Computed values

crystal; symmetry; system; method; remark; result
GB diffusion of Ta in the Σ5 (310)[001] symmetric tilt GB of fcc Cu; -; -; RPBE; the same calculation in r2SCAN missed its lab check; "energy of the substitutional Ta above the most stable state of Ta there 0.00 eV; energy of the pair of substitutional Ta and a vacancy on Cu sites above the most stable state of Ta there 0.60 eV; energy of the Ta interstitial or interstitialcy above the most stable state of Ta there 0.31 eV"
Hf–O bond cleavage in Hf(OH)3-OHf(OH)3 (HfO2 cluster model) by acetic acid in aqueous solution; -; 3 further explicit waters, etchant at 1 mol/L, a path on which the metal first binds the new group; r2SCAN-D4/SMD//B3LYP-D4; "this method missed its lab check; includes the metal's uptake of water; the metal may hold too few waters; forms with a further bridge, which can be much lower, were left out"; "Gibbs energy of the reactant complex relative to the separated reactants (25 °C) -85.2 kJ/mol; Gibbs energy of the first transition state relative to the separated reactants (Hf-O forms, 25 °C) -69.0 kJ/mol; Gibbs energy of the first intermediate relative to the separated reactants (with the bond whole and a new group other than water on the metal, 25 °C) -130.7 kJ/mol; Gibbs energy of the second intermediate relative to the separated reactants (with the bond whole and a new group other than water on the metal, 25 °C) -94.9 kJ/mol; Gibbs energy of the third transition state relative to the separated reactants (Hf-O breaks, 25 °C) -83.7 kJ/mol; Gibbs energy of the product complex relative to the separated reactants (25 °C) -88.8 kJ/mol"
the gas-phase protolysis MoCl5 + (CH3)3CNH2 → Mo((CH3)3CNH)Cl4 + HCl; -; -; ωB97M-V//ωB97X-D3(BJ); -; "Eckart tunneling factor at the highest transition state (100 °C) 1.3; Eckart tunneling factor at the highest transition state (200 °C) 1.2; Eckart tunneling factor at the highest transition state (300 °C) 1.1; Eckart tunneling factor at the highest transition state (400 °C) 1.1"
reaction Al(CH3CH(CH2)CH3)2(acac)* → Al(CH3CH(CH2)CH3)(acac)* + CH3CH(CH2)CH3* on Al-terminated θ-CuAl2(001); -; acac: acetylacetonate; harmonic transition-state theory on optB88-vdW//rev-vdW-DF2; "the same calculation in rev-vdW-DF2 missed its lab check on barriers; the saddle has no imaginary mode on a rigid slab"; "log10 of the forward rate constant in s⁻¹ (200 °C) 5.4; log10 of the forward rate constant in s⁻¹ (300 °C) 6.7; log10 of the forward rate constant in s⁻¹ (400 °C) 7.6; log10 of the backward rate constant in s⁻¹ (300 °C, per site at unit coverages) 3.1; log10 of the reaction probability per collision from the gas (300 °C) 0.0"
low-density amorphous structure of InGaZnO4 at 5.53 grams per cubic centimetre; -; "O atom (bonded to 1 In, 1 Ga and 2 Zn; 3.45 Å from the defect) at an O vacancy (charge 0; the missing O was bonded to 2 In and 1 Ga; nearest metals In at 1.9 Å, In at 2.0 Å, Ga at 2.9 Å, Zn at 3.9 Å and Zn at 4.0 Å)"; LAK on r2SCAN geometries; "such values missed their lab check; a learned potential made the glass"; quadrupole coupling C_Q of ¹⁷O -2.85 MHz
bare Ru(0001); -; "reaction HfCl4 → HfCl3* + Cl* at a full inhibitor layer of bis(dimethylamino)dimethylsilane (bound by SiMe2(NMe2)2 → SiC6H17N2* + ½ H2; 1.9 per nm²), 1.57 nm² cell"; r2SCAN+rVV10; "an unconfirmed saddle; the inhibitors move aside, over an unknown barrier"; "reacting Hf-Cl distance at the transition state 4.02 Å; reacting Hf-Ru distance at the transition state 2.53 Å; reacting Cl-Ru distance at the transition state 3.08 Å"
HCl adsorbed on AlN(0001), with three F for every four top Al atoms; -; coverage 1.00 per nm², reacted: split into Cl (on Al) and H (on F), 1 Cl-H bond opened; RPBE-D3//r2SCAN+rVV10; "not checked against measurements; the slab has an unscreened polarization field; other products may be lower"; reactive adsorption energy from the gas (negative if exothermic) -1.13 eV
amorphous mixed oxide of indium, gallium and zinc in the atomic proportions 2:1:2; -; "In atom (bonded to 6 O; to 5 O without the defect; 2.89 Å from the defect) at an O vacancy (charge +2; the missing O was bonded to 3 In; nearest metals In at 2.2 Å, In at 2.9 Å, In at 3.0 Å, Zn at 3.1 Å and Ga at 3.6 Å)"; HSE06 on r2SCAN geometries; "such values missed their lab check, which had only other elements; a learned potential made the glass"; quadrupole coupling C_Q of ¹¹⁵In -373 MHz
Zn-Hf co-doped wurtzite AlN with 8.33% Zn and 8.33% Hf on the cation sites; -; (0001) film at +3% biaxial strain, one quasi-random Al40Zn4Hf4N48 cell; r2SCAN; the same calculation in r2SCAN+rVV10 missed its lab check; "optical permittivity perpendicular to c 4.67; optical permittivity along c 4.91"
the reaction SiClI* → SiCl* + I* on Si-terminated Mo3Si(110); -; -; r2SCAN+rVV10//rev-vdW-DF2; the same calculation in rev-vdW-DF2 missed its lab check; activation barrier from the adsorbed reactant 0.19 eV
bare Mo(110) versus AlN(0001), with NH2 on three in four of the top Al atoms and NH3 on the rest; -; "initial uptake of MoCl5 after the inhibitor acetylacetone (enol) (100 Pa; a full layer wherever it stays), precursor at 10 Pa"; transition-state theory on r2SCAN+rVV10 (no better than guessing on published processes); "this method missed its lab check on sticking probabilities; first steps on ideal surfaces, not a film's selectivity; the limits are for a further step that takes 1 s or no time; this approach missed its lab check on selectivity; uptake on AlN may be too low; uptake on Mo(110) is rough"; "lower limit of log10 of the uptake rate on Mo(110) over that on AlN (400 °C) -2.9; lower limit of log10 of the uptake rate on Mo(110) over that on AlN (550 °C) -4.8; upper limit of log10 of the uptake rate on Mo(110) over that on AlN (400 °C) 3.6; upper limit of log10 of the uptake rate on Mo(110) over that on AlN (550 °C) 3.2"
bare Pt(111); -; "reaction Hf(NMe2)4 → C8H23HfN4* + H* (by C-H scission; Hf(NMe2)4 = tetrakis(dimethylamido)hafnium) at a full inhibitor layer of 3-hexyne (bound by hexyne → C6H9* + ½ H2; 3.0 per nm²), 1.67 nm² cell, gas at 10 Pa"; transition-state theory on optB88-vdW//r2SCAN+rVV10; "not checked against measurements; a product has no bond to the surface, and might desorb; assumes that the H is carried off; with estimated vibrations"; "log10 of the net rate per site in s⁻¹, ignoring competing reactions (150 °C) -11.7; log10 of the net rate per site in s⁻¹, ignoring competing reactions (250 °C) -10.6; log10 of the net rate per site in s⁻¹, ignoring competing reactions (350 °C) -9.9"
HfCp(NMe2)3 adsorbed on bare Ir(111); -; coverage 0.98 per nm², intact; vdW-DF2; the same calculation in r2SCAN+rVV10 missed its lab check; adsorption energy (negative if bound) -1.09 eV
amorphous In-Ga-Zn oxide (In:Ga:Zn = 10:1:1); -; "O atom (bonded to 4 In; 3.84 Å from the defect) at interstitial H (charge +1; as a hydroxyl; nearest metals In at 2.5 Å, In at 2.6 Å, In at 2.6 Å, In at 2.9 Å and In at 3.1 Å)"; LAK on r2SCAN geometries; "such values missed their lab check; a learned potential made the glass; the sign means little, as η is near 1"; quadrupole coupling C_Q of ¹⁷O 2.16 MHz
cubic BAs; F-43m; F substitutional on As (FAs), charge -1, 1 unpaired electron, F relaxed off the site, no free-carrier scattering; PBEsol (partly with r2SCAN force constants) + T-matrix and Boltzmann transport; "the same calculation in r2SCAN missed its lab check on dopants that give free carriers; leaves out scattering by the defect's spin or reorientation; rough, as it's largely extrapolated to long waves"; lattice thermal conductivity at 300 K (1e21 defects/cm³) 30.3 W/(m K)
amorphous In-Ga-Zn oxide (In:Ga:Zn = 5:1:6); -; "O atom (neighbours Zn at 1.92 Å (which has 4 O), Zn at 2.08 Å (5 O), Zn at 2.14 Å (5 O), In at 2.19 Å (6 O); 2.4 Å from the defect) at interstitial H (charge 0; as H on metal; nearest metals Zn at 1.8 Å, Zn at 1.8 Å, Zn at 1.8 Å, In at 2.9 Å and Zn at 3.3 Å)"; r2SCAN; "a learned potential made the glass; the structure isn't a minimum in HSE06; this form is never the stable one in HSE06"; "net s spin on the atom (in its PAW sphere) 0.003 electrons; net p spin on the atom (in its PAW sphere) 0.109 electrons"
SrPdAs; P63/mmc; r2SCAN structure; LAK; -; "product ρλ of resistivity and mean free path (constant mean free path, along a) 12.6 ×10⁻¹⁶ Ω m²; product ρλ of resistivity and mean free path (constant mean free path, along c) 229 ×10⁻¹⁶ Ω m²; product ρλ of resistivity and mean free path (constant mean free path, from the conductivity's mean over directions) 18.4 ×10⁻¹⁶ Ω m²"
NiSi; Pnma; freestanding 0.84-nm-thick (001)-oriented thin film, 12 atomic layers, both faces Si-terminated and cut 0.59 Å above the next Ni layer, with 5.9 H atoms/nm² adsorbed in an ordered layer on the top face, 300 K, current along [100]; r2SCAN; not checked against measurements; "ballistic conductance per width (Fermi level shifted by -0.2 eV) 3.92 G₀/nm; ballistic conductance per width (Fermi level shifted by -0.1 eV) 4.53 G₀/nm; ballistic conductance per width (Fermi level shifted by +0.1 eV) 3.38 G₀/nm; ballistic conductance per width (Fermi level shifted by +0.2 eV) 3.19 G₀/nm"
Pt5AgSi; P4/mmm; r2SCAN structure; LAK; -; "ballistic conductance per area (across the (001) plane) 0.880 ×10¹⁵ S/m²; ballistic conductance per area (across the (100) plane) 0.851 ×10¹⁵ S/m²; ballistic conductance per area (across the (110) plane) 0.844 ×10¹⁵ S/m²; ballistic conductance per area (across the (101) plane) 0.896 ×10¹⁵ S/m²; ballistic conductance per area (across the (111) plane) 0.853 ×10¹⁵ S/m²"
aqueous conversion of [Zn(C2H3O3)(H2O)4]⁺ (octahedral, singlet, ligand bound by 1 alcohol OH and 1 carboxyl O, protonated at coordinated alcohol O) to [Zn(C2H3O3)(H2O)3]⁺ (trigonal bipyramidal, singlet, ligand bound by 1 alcohol OH and 1 carboxyl O, protonated at coordinated alcohol O); -; "balanced by liquid water; ligand, in any protonation state: glycolate"; PBE0-D3(BJ)/SMD//B3LYP-D4 with no outer waters; not checked against measurements; standard Gibbs energy change at 25 °C 2.5 kJ/mol
bixbyite In2O3; Ia-3; interstitial Ta; DD-RSH-CAM; this charge state isn't settled; "distance from the Ta atom to its nearest neighbour, O (charge +5) 1.93 Å; distance from the Ta atom to its nearest neighbour, O (charge +4) 1.93 Å"
gaseous Bi(OH)3; -; -; PBE0-D3(BJ); -; "dipole moment 1.00 D; HOMO energy -8.19 eV; calculated HOMO-LUMO gap 7.24 eV; zero-point energy 102.3 kJ/mol; standard entropy at 298 K 346 J/(mol K); harmonic wavenumber of the strongest infrared band 556 cm-1"
the gas-phase dissociative electron attachment e⁻ + SiCl3(NH3) → SiCl3⁻ + NH3; -; -; CCSD(T)//ωB97X-D3(BJ); not checked against measurements; thermochemical threshold energy at 0 K -2.65 eV
polar orthorhombic (Pca21) ZrO2 with Er on 6.25% of the cation sites and compensating vacancies on 1.56% of the O sites; -; stress-free, one quasi-random Zr30Er2O63 cell, single domain, axis 1 the long one and 3 along the polarization as counted from fluorite; LDA; not checked against measurements; "piezoelectric constant e33 -1.61 C/m²; piezoelectric constant e31 -0.71 C/m²; piezoelectric constant e32 -1.61 C/m²; piezoelectric constant e15 -0.08 C/m²; piezoelectric constant e24 0.78 C/m²"